Computed values

Formula & Symmetry & System & Functional & Result \\
\hline
GaAlP2 & P-4m2 & Hg-for-Ga substitution (Hg_{Ga}), 1-in-8 replacement & DFT-PBEsol & unit-cell edge length a 3.873 angstrom; c 5.471 angstrom; average nearest-neighbor distance at the 4-coordinate dopant site 2.500 angstrom; ΔV/V (per-atom volumes) 1.150 % \\
Pb4SnS5 & Immm & Li-for-Pb substitution (Li_{Pb}) (site 2 of 2), x_Li = 12.5% & DFT (r2SCAN) & unit-cell edge length a 4.108 angstrom; lattice parameter b 5.841 angstrom; c 20.95 angstrom; average nearest-neighbor distance at the 6-coordinate dopant site 2.860 angstrom; ΔV/V (per-atom volumes) -4.230 % \\
Zr2As3P & Pm & Hf substituting for Zr (site 4 of 4), 6.25% Hf & DFT-PBE & unit-cell edge length a 6.769 angstrom; lattice parameter b 3.669 angstrom; c 9.038 angstrom; average nearest-neighbor distance at the 9-coordinate dopant site 2.829 angstrom; ΔV/V (per-atom volumes) -0.088 % \\
Sc2TaNbO8 & Immm & - & DFT (r2SCAN) & unit-cell edge length a 6.257 angstrom; lattice parameter b 6.670 angstrom; c 6.862 angstrom; volumetric mass density 5.702 g cm⁻³; average nearest-neighbour interatomic distance 1.996 angstrom; smallest interatomic separation 1.950 angstrom \\
Al2TeSe & - & Bi-for-Se substitution (Bi_{Se}) in a sheet, 1-in-9 replacement & DFT-PBEsol & unit-cell edge length a 3.938 angstrom; thickness t measured between outermost atomic centres 5.107 angstrom; average nearest-neighbor distance at the 3-coordinate dopant site 2.702 angstrom; relative change in area per atom 2.128 % \\
In3Al3As2Sb4 & Cm & - & DFT-PBE & unit-cell edge length a 19.28 angstrom; lattice parameter b 4.440 angstrom; c 8.909 angstrom; volumetric mass density 4.763 g cm⁻³; average nearest-neighbour interatomic distance 2.662 angstrom; lattice angle β of the conventional cell 103.8 ° \\
MoTe2 & - & sheet & DFT-PBE & unit-cell edge length a 3.545 angstrom; average nearest-neighbour interatomic distance 2.730 angstrom; thickness t measured between outermost atomic centres 3.612 angstrom; mean interatomic distance between tellurium and its 3 nearest neighbouring atoms 2.730 angstrom \\
Zn2SeTe & P-4m2 & I-for-Te substitution (I_{Te}), 1-in-8 replacement & DFT-PBE & unit-cell edge length a 4.235 angstrom; c 5.992 angstrom; average nearest-neighbor distance at the 4-coordinate dopant site 2.882 angstrom; ΔV/V (per-atom volumes) 2.121 % \\